In the lab, ZnCuKTe2 (tetragonal, I4/mmm) shows a density of 5.172 g/cm³ (X-ray density). With PBE, we obtain for tetragonal ZnCuKTe₂ (I4̄m2) a density of 5.01 g/cm³, an energy above competing phases of 36 meV/atom and a cohesive energy of 2.59 eV/atom. When RhGe (Pnma) is measured, the density is 9.7 g/cm³ (orthorhombic). With r²SCAN, we obtain for orthorhombic rhodium germanide (Pnma) a density of 9.65 g/cm³, a cohesive energy of 5.22 eV/atom and a states at Fermi level of 0.46 per eV per atom. With r²SCAN, we obtain for triclinic Cu₃LiO₄ (P1̄) a density of 5.50 g/cm³, an energy above competing phases of 34 meV/atom, a cohesive energy of 4.07 eV/atom and a states at Fermi level of 0.30 per eV per atom. With r²SCAN, we obtain for monoclinic RuTl₂F₆ (C2/m) a density of 7.07 g/cm³ and a cohesive energy of 3.82 eV/atom. With r²SCAN, we obtain for tetragonal BaAuC₃N₃ (P4/nmm) a density of 4.56 g/cm³, an energy above competing phases of 260 meV/atom and a cohesive energy of 5.55 eV/atom. As measured, CaSnO3 (Pnma) has a density of 5.572 g/cm³ (perovskite type, X-ray cell volume). With r²SCAN+rVV10, we obtain for orthorhombic calcium stannate a density of 5.60 g/cm³, an energy above competing phases of -31 meV/atom and a cohesive energy of 5.42 eV/atom. With r²SCAN, we obtain for orthorhombic GaLa₂Si₂ (Immm) a density of 5.64 g/cm³, a cohesive energy of 4.64 eV/atom and a states at Fermi level of 0.52 per eV per atom. With r²SCAN, we obtain for rhombohedral Au₂MnGd (R3̄m) a density of 11.98 g/cm³, a cohesive energy of 4.14 eV/atom and a states at Fermi level of 0.514 per eV per atom. Calculations on rhombohedral V₃AlO₆ (R3) with r²SCAN+rVV10 yield a density of 4.79 g/cm³, an energy above competing phases of 33 meV/atom and a cohesive energy of 6.40 eV/atom. Calculations on cubic AlMo₂Ti (Fm3̄m) with r²SCAN yield a density of 7.19 g/cm³, a cohesive energy of 4.86 eV/atom and a states at Fermi level of 1.43 per eV per atom. With r²SCAN, we obtain for cubic AuLi₃O (Pm3̄m) a density of 6.42 g/cm³, an energy above competing phases of 138 meV/atom and a cohesive energy of 3.46 eV/atom. In experiments on AlSi2O6H (pyrophyllite, P-1), the density is 2.8 g/cm³ (specific gravity). With r²SCAN+D4, we obtain for triclinic AlSi₂O₆H (P1) (no spin) a density of 2.25 g/cm³. Calculations on BaZn2(PO4)2 (P-3) with r²SCAN yield a density of 3.85 g/cm³, an energy above competing phases of 13 meV/atom and a cohesive energy of 5.15 eV/atom. With r²SCAN+U, we obtain for KFeCr2O8 (C2/m) a density of 2.99 g/cm³ and an energy above competing phases of -26 meV/atom. Calculations on trigonal Sn₂BaF₆ (P3̄m1) with PBE yield a density of 2.79 g/cm³, an energy above competing phases of 40 meV/atom and a cohesive energy of 4.47 eV/atom. With r²SCAN, we obtain for monoclinic Re₃MoNb₂RbTe₆ (Pm) a density of 7.10 g/cm³ and a cohesive energy of 4.72 eV/atom.